DFT results

Si2H6_ad → SiH3SiH2_ad + H_ad on the (010) facet of ScSi terminated by both Sc and Si (axis lengths c < a < b) was studied in harmonic transition-state theory on optB88-vdW//rev-vdW-DF2 (remark: the same calculation in rev-vdW-DF2 missed its lab check on barriers), where its log10 of the forward rate constant in s⁻¹ (200 °C) equals 10.7, its log10 of the forward rate constant in s⁻¹ (300 °C) equals 11.1, its log10 of the forward rate constant in s⁻¹ (400 °C) equals 11.5, its log10 of the backward rate constant in s⁻¹ (300 °C, per site at unit coverages) equals 7.5 and its log10 of the reaction probability per collision from the gas (300 °C) equals 0.0. Within harmonic transition-state theory on r²SCAN+rVV10//rev-vdW-DF2, the reaction cyclo[C(CCH3)CCHCHCH]* → cyclo[C(CCH3)CCCHCH]* + H* on Ni/Si-terminated NiSi(111) (remark: the same calculation in rev-vdW-DF2 missed its lab check on barriers) is found to have a log10 of the forward rate constant in s⁻¹ (200 °C) of 6.9, a log10 of the forward rate constant in s⁻¹ (300 °C) of 7.9, a log10 of the forward rate constant in s⁻¹ (400 °C) of 8.7 and a log10 of the backward rate constant in s⁻¹ (300 °C, per site at unit coverages) of 1.3. Within harmonic transition-state theory on RPBE//rev-vdW-DF2, the reaction CHCHCHC* → CHCHC* + CH* on Ru/Si-terminated CsCl-type RuSi(110) is found to have a log10 of the forward rate constant in s⁻¹ (200 °C) of -2.8, a log10 of the forward rate constant in s⁻¹ (300 °C) of 0.0, a log10 of the forward rate constant in s⁻¹ (400 °C) of 1.9 and a log10 of the backward rate constant in s⁻¹ (300 °C, per site at unit coverages) of 2.6. CH2CH(ads) → C2H2(ads) + H(ads) on Si-terminated NbSi2(10-12) was studied in harmonic transition-state theory on r²SCAN+rVV10//rev-vdW-DF2 (remark: the same calculation in rev-vdW-DF2 missed its lab check on barriers; the barrier may be far too high, as the path may not begin at the reactant's lowest pose), where its log10 of the forward rate constant in s⁻¹ (200 °C) equals 5.6, its log10 of the forward rate constant in s⁻¹ (300 °C) equals 6.8, its log10 of the forward rate constant in s⁻¹ (400 °C) equals 7.7 and its log10 of the backward rate constant in s⁻¹ (300 °C, per site at unit coverages) equals 4.9.